First-principles data

Calculations on BAsO3 [P21/c] with r²SCAN+rVV10 yield an energy above hull of 44 meV/atom, a cohesive energy of 5.48 eV/atom and a density of 3.56 g/cm³.
Calculations on mobile holes (h⁺) in Sr2NBr (strontium nitride bromide) [R-3m] with HSE06 + spin-orbit coupling (remark: The holes are so heavy that they may hop rather than move in bands, which the calculation assumes) yield a Seebeck coefficient at 900 K (doping 1e+18 per cm³) of 951 μV/K, a Seebeck coefficient at 900 K (doping 1e+19 per cm³) of 752 μV/K, a Seebeck coefficient at 900 K (doping 1e+20 per cm³) of 554 μV/K and a Seebeck coefficient at 900 K (doping 1e+21 per cm³) of 355 μV/K.
Calculations on As2Cs2Si [Ibam] with HSE06 + spin-orbit coupling yield a undoped carriers of each sign (900 K) of 3.2e+15 per cm³.
With HSE06 + spin-orbit coupling, we obtain for electrons in Li2Nb4O11 [C2/m] a Seebeck coefficient at 600 K (doping 1e+18 per cm³) of -662 μV/K, a Seebeck coefficient at 600 K (doping 1e+19 per cm³) of -464 μV/K, a Seebeck coefficient at 600 K (doping 1e+20 per cm³) of -266 μV/K and a Seebeck coefficient at 600 K (doping 1e+21 per cm³) of -77 μV/K.
Calculations on n-type conduction in cubic perovskite barium metastannate with HSE06 + spin-orbit coupling yield a Seebeck coefficient at 900 K (doping 1e+18 per cm³) of -433 μV/K, a Seebeck coefficient at 900 K (doping 1e+19 per cm³) of -241 μV/K and a Seebeck coefficient at 900 K (doping 1e+20 per cm³) of -87 μV/K.
Calculations on B6O18ScSr6Y [R-3] with r2SCAN yield a vibrational free energy (50 K) of 87 meV/atom, a vibrational free energy (100 K) of 86 meV/atom, a vibrational free energy (200 K) of 76 meV/atom, a vibrational free energy (298 K) of 60 meV/atom, a vibrational free energy (600 K) of -23 meV/atom and a vibrational free energy (1000 K) of -183 meV/atom.
With r2SCAN, we obtain for AlLa3MnS7 [P63] (at 600 kelvin) a lattice thermal conductivity (a) of 0.93 W/(m K), a lattice thermal conductivity (b) of 0.93 W/(m K) and a lattice thermal conductivity (c) of 1.2 W/(m K).
Calculations on AlAsO4 (aluminum orthoarsenate) [P3121] (at 600 kelvin) with r2SCAN yield a lattice thermal conductivity (a) of 1.8 W/(m K), a lattice thermal conductivity (b) of 1.8 W/(m K) and a lattice thermal conductivity (c) of 3.4 W/(m K).
Calculations on MoO3 [Pna21] with r2SCAN yield a highest polar longitudinal frequency of 1029 cm-1.
Calculations on mobile holes (h⁺) in HgLiO4P [P-421m] with HSE06 + spin-orbit coupling yield a Seebeck coefficient at 300 K (doping 1e+18 per cm³) of 704 μV/K, a Seebeck coefficient at 300 K (doping 1e+19 per cm³) of 506 μV/K, a Seebeck coefficient at 300 K (doping 1e+20 per cm³) of 310 μV/K and a Seebeck coefficient at 300 K (doping 1e+21 per cm³) of 128 μV/K.
Calculations on BaPr2PdO5 [P4/mbm] (at 300 K) with r2SCAN yield a frequency below which heat is carried in 100 nm grains (50%) of 94 cm-1 and a frequency below which heat is carried in 100 nm grains (90%) of 318 cm-1.
With r2SCAN, we obtain for RbIO2F2 (rubidium difluoroiodate) [Pca21] a largest Pockels coefficient of 5.50 pm/V, a largest n3r of 23.0 pm/V and a largest n3r over the permittivity along the field of 4.40 pm/V.